formula & space group & system & functional & remark & result \\
\hline
[MnCl3(H2O)2]⁻(aq) & - & trigonal bipyramidal, sextet & B3LYP-D4/C-PCM with no outer waters & - & highest harmonic frequency 3819 cm⁻¹ \\
magnesium oxide MgO & - & H–H defect pair (H_i–H_i), most stable configuration of each charge state & HSEsol & not checked against measurements & relaxation volume ΔV_rel of the 0 charge state 12.7 Å³; formation energy sensitivity to equibiaxial tensile strain in the (001) plane for the defect with charge 0, ∂E_form/∂ε -192 meV/%; rate of change of the formation energy with uniaxial-stress tensile strain along [110], q = 0, lowest value over orientations -114 meV/%; dE_f/dε for uniaxial stress ∥ [110] (ε > 0 in tension, q = 0, max. over orientations) -65 meV/% \\
polar orthorhombic (Pca21) ZrO2 with Ba on 3.12% of the cation sites and compensating vacancies on 1.56% of the O sites & - & (111) film at -3% biaxial strain, one quasi-random Zr31BaO63 cell & r2SCAN+rVV10 & - & CN_eff(Ba) 6.8; mean bond length around Ba 2.576 angstrom; CN_eff(Zr) 6.6; mean bond length around Zr 2.123 angstrom; CN_eff(O) 3.3; mean bond length around O 2.123 angstrom \\
monoclinic HfO2 & P21/c & Y on Hf's site, charge +1, spin 1, about C1 symmetry, nucleus: Y with 7 O at 2.17 to 2.36 Å, part of the defect, 2.36 Å from the atom with the most spin & PBEsol on HSE06 geometries & a lower, rearranged state exists; the isotropic part lacks core polarization & isotropic part of the ⁸⁹Y hyperfine tensor -0.48 MHz; ⁸⁹Y dipolar hyperfine coupling constant T (A∥ = A_iso + 2T) -0.82 MHz \\
amorphous InGaZnO4 (cooled at 3 K/ps) & - & Ga atom (neighbours O at 1.81, 1.88, 1.90 and 1.90 Å; nearest metal Ga at 3.08 Å; 2.2 Å from the defect) at interstitial H (charge 0; as H on metal; nearest metals Zn at 1.7 Å, Ga at 2.2 Å, Ga at 2.7 Å, In at 2.9 Å and Zn at 3.2 Å) & HSE06 on r2SCAN geometries & a learned potential made the glass; this method's Ga and In couplings were 30 to 70% too small in two measured radicals; the isotropic part lacks core polarization; this form is never the stable one in HSE06 & ⁶⁹Ga Fermi-contact hyperfine constant -72.5 MHz; principal ⁶⁹Ga hyperfine coupling constant of smallest magnitude -69.5 MHz; ⁶⁹Ga hyperfine principal value (intermediate in magnitude) -73.5 MHz; largest-magnitude principal value of the ⁶⁹Ga hyperfine tensor -74.5 MHz \\
SiCl3(ads) on Si-terminated t-MoSi2(112) (F precoverage = 16.9 nm⁻²) & - & in-plane cell area 1.24 nm² & rev-vdW-DF2 & this method missed its lab check on clean surfaces; the surface itself rearranges; the layer rearranges into a higher form than its reference, and a lower one may exist; an adsorbed state may be short-lived; may include a further rebuilding of the surface & shift in adsorption energy vs. the clean surface (positive if weaker) 1.92 eV \\
acid hydrolysis of the Si–O bond in the SiO2 cluster model SiF3-OSi(OH)F2 by aqueous H3O⁺ & - & explicit solvation by 3 further H2O, 1 mol dm⁻³ etchant, associative mechanism as an alternative to the lowest route found & ωB97M-V/C-PCM//B3LYP-D4 & this method missed its lab check; probably too high, as the hydronium must stay beside the bond & Gibbs free energy barrier at 25 °C (largest rise from the reactants or any preceding minimum) 105.8 kJ mol⁻¹ \\
cleavage of the W–O bond by H2SO4 in water for the WO2(OH)-OWO2OH cluster model of WO3 & - & route starting with metal binding of the new group, in 1 M pre-associated etchant with 3 extra explicit solvent waters & ωB97M-V/SMD//B3LYP-D4 & this method missed its lab check; a lower path may exist; the metal has fewer neighbors than in many solids, so may react far more easily than its film; the metal may hold too few waters; ωB97M-V's barriers on metals are below measured ones; forms with a further bridge, which can be much lower, were left out & gas-phase electronic energy term in the Gibbs free energy barrier ΔG‡ at 25 °C 78.1 kJ mol⁻¹; continuum solvation correction ΔΔG_solv to the free-energy barrier at 25 °C -8.1 kJ mol⁻¹; zero-point energy contribution to the Gibbs free energy of activation at 25 °C -14.7 kJ mol⁻¹; finite-temperature enthalpy correction to the Gibbs free energy barrier (without ZPVE) at 25 °C 2.6 kJ mol⁻¹; −TΔS‡ at 25 °C -7.9 kJ mol⁻¹ \\
elementary step NC(O)O* + * → CO2* + N* on Cu(111) & - & - & optB88-vdW//rev-vdW-DF2 & not checked against measurements & reaction energy at infinite separation of the adsorbed species 0.24 eV \\
gas-phase dissociative electron attachment e⁻ + GaHEt → GaH + C2H5⁻ & - & - & ωB97M-V//ωB97X-D3(BJ) & not checked against measurements & reaction threshold energy from thermochemistry at 0 K 1.46 eV \\
0°-aligned BN bilayer undergoing interlayer slip from Ab-Bc to Ab-Ca stacking & - & -1% equibiaxial strain, bottom-up stacking notation, uppercase anions & rev-vdW-DF2 & the same calculation in r2SCAN+rVV10 missed its lab check; sensitive to the choice of valence shells & domain wall (DW) width (shear type, Frenkel-Kontorova estimate) 7.07 nm \\
the gas-phase dissociative ionization e⁻ + Pt(CO)3(PH3) → Pt(CO)2(PH3) + CO⁺ + 2 e⁻ & - & - & B2GP-PLYP-D3(BJ)//ωB97X-D3(BJ) & not checked against measurements & reaction threshold energy from thermochemistry at 0 K 14.85 eV \\
hybrid organosilica glass (SiCOH) with CH2 substituted for one in four bridging oxygens (simulation cell Si32C16O48H32) & - & reaction Si-O + NH3 → Si-NH2 + H-O of one molecule with one Si-O bond, attack on the Si of an SiO4 unit at one 1.62 Å bond chosen for a low saddle point, leaving O shared by 2 Si with a bridging angle of 162° & r2SCAN on r2SCAN+rVV10 geometries & the same calculation in r2SCAN+rVV10 missed its lab check on reaction energies; the glass is a bond-switching model & reaction energy relative to the gas-phase molecule and the pristine glass (negative = exothermic) 0.39 eV \\
Ge(100)-(2×1):Cl with one Cl per dimer Ge atom & - & recoil ejection of GeCl from the surface, 6.496 eV center-of-mass recoil of GeCl along the outward normal, with its Ge atom 2.03 Å below the highest atom and 3 Ge-Ge bonds to the substrate, cell area 1.28 nm², T = 0 K, one trajectory & r2SCAN molecular dynamics & - & net restoring force F acting on the recoiling GeCl at 168.67 fs 0.71 eV/Å; net restoring force F acting on the recoiling GeCl at 213.33 fs 0.32 eV/Å \\
elementary step COOH* + * → CO2* + H* on Mo(111) & - & - & rev-vdW-DF2 & this method missed its lab check & activation energy (Ea) relative to the adsorbed reactant state 0.46 eV \\
methylated a-SiO2 representing SiOCH, with surface densities of 2.8 nm⁻² for Si-CH3 and 1.4 nm⁻² for OH & - & reaction O-H* + Ru(EtCp)(dmpd) → O-Ru(EtCp)* + Hdmpd (Ru(EtCp)(dmpd) = (2,4-dimethylpentadienyl)(ethylcyclopentadienyl)ruthenium), 10 Pa gas pressure, 1.45 nm² cell & transition-state theory on HSE06-D3(BJ)//r2SCAN+rVV10 & r2SCAN+rVV10 missed its lab check on sticking probabilities; one patch of a glass that a learned potential made; the saddle may be that of another motion; the slab may have a lower form & activation energy for reaction out of the adsorbed state from the Arrhenius equation at 250 °C 1.32 eV; common logarithm of the forward reaction rate coefficient (per second, from the adsorbed state) at 250 °C 0.3; log10 of the back-reaction rate constant in s⁻¹ at 250 °C 5.6; log10 of the site-normalised forward rate (s⁻¹) at 250 °C, reverse step neglected -5.0 \\
Td-WTe2 & - & r2SCAN-optimized geometry with lattice parameters a < b < c & PBEsol + Boltzmann transport with a constant mean free path & the same calculation in r2SCAN missed its lab check; without dispersion, so weakly bound layers or chains may lie too far apart; its Fermi surface is small, so slight doping could change this greatly; so anisotropic that a polycrystal's value can lie far from the mean & 295 K ordinary Hall coeff. (low field, B along a, − for electrons, + for holes) -1.79 ×10⁻¹⁰ m³/C; normal Hall coefficient at 295 K (low field along b, negative for n-type conduction) -96.0 ×10⁻¹⁰ m³/C; normal Hall coefficient at 295 K in a weak magnetic field parallel to c (negative for n-type conduction) -46.1 ×10⁻¹⁰ m³/C; ordinary RH at 295 K (low-field limit, directional average, negative if electron-like) -47.9 ×10⁻¹⁰ m³/C \\
C_i near the SiO2/4H-SiC(11-20) interface & - & 0.9 Å into the amorphous SiO2 from interface 1, bonded to 1 C + 1 O at charge +2, bonded to 1 O at charge -2 & HSE06 & one site in one model; the defect moves or rebonds away from this site & total spin magnetisation in charge state 0 0.00 μB; d(C–O), shortest bond of the C atom, q = 0 1.193 angstrom; IAO atomic charge of C for the defect in charge state 0 0.56 e \\
nickel silicide NiSi2 & Fm-3m & B–vacancy defect pair (B_Si–V_Si), most stable configuration on the diffusion path & r2SCAN & not checked against measurements & lowest eigenvalue of the elastic dipole tensor (positive for lattice expansion) -21.6 eV; second-largest principal component of the elastic dipole tensor (positive if the defect expands the lattice) -20.7 eV; largest eigenvalue of the defect force-dipole tensor (positive when the defect expands the lattice) -19.8 eV \\
CH3I/Co(0001) & - & - & RPBE//rev-vdW-DF2 & the same calculation in rev-vdW-DF2 missed its lab check on binding energies & free energy of adsorption with harmonic vibrational contributions at 200 °C and 10 Pa 0.94 eV; free energy of adsorption with harmonic vibrational contributions at 300 °C and 10 Pa 1.16 eV; free energy of adsorption with harmonic vibrational contributions at 400 °C and 10 Pa 1.37 eV \\
Si-N bond-breaking step for H-rich SiN_x:H or polysilazane (cluster model SiH3-NHSiH3) reacting with HF in water & - & with 3 extra explicit water molecules and 1 M etchant, via an associative route & ωB97M-V/SMD//B3LYP-D4 & this method missed its lab check; ωB97M-V's Si-N barriers are far below those from measured etch rates & gas-phase electronic energy term in the Gibbs free energy barrier ΔG‡ at 25 °C 37.1 kJ mol⁻¹; continuum solvation correction ΔΔG_solv to the free-energy barrier at 25 °C -33.8 kJ mol⁻¹; zero-point energy contribution to the Gibbs free energy of activation at 25 °C 10.2 kJ mol⁻¹; finite-temperature enthalpy correction to the Gibbs free energy barrier (without ZPVE) at 25 °C 1.3 kJ mol⁻¹; −TΔS‡ at 25 °C 43.5 kJ mol⁻¹ \\
the aqueous equilibrium [MoO4]²⁻ + C6H8O7 ⇌ [MoO2(C6H5O7)(OH)]²⁻ + H2O & - & ligand, in any protonation state: citrate & ωB97M-V/SMD//B3LYP-D4 with no outer waters & not checked against measurements, and ωB97M-V/SMD's mean absolute error on binding constants is 8.1 log units & logarithmic equilibrium constant log K at 25 °C 14.1; standard reaction Gibbs energy at 25 °C -80.4 kJ mol⁻¹ \\
wurtzite-phase ZnO(0001) ALD starting surface with 5.6 bridging hydroxyls (OH) per nm² & - & reaction O-H* + Sn(tBu)(NMe2)3 → O-Sn(tBu)(NMe2)2* + HNMe2 (first ligand exchange), A = 1.08 nm² per surface cell & r2SCAN+rVV10 & the polar slab has an unscreened field & R(H-N) in the transition-state geometry, new bond 1.34 angstrom; R(Sn-O) in the transition-state geometry, new bond 2.10 angstrom; TS bond length of the O–H bond that is cleaved 1.18 angstrom; TS bond length of the Sn–N bond that is cleaved 2.32 angstrom; lower bound on the imaginary frequency of the transition state 909 cm⁻¹ \\
dipolar dissociation (DD) channel e⁻ + InH2(NH2) → [NH2]⁻ + [InH2]⁺ + e⁻ (gas phase) & - & - & r2SCAN-D4//ωB97X-D3(BJ) & not checked against measurements & reaction threshold energy from thermochemistry at 0 K 9.34 eV \\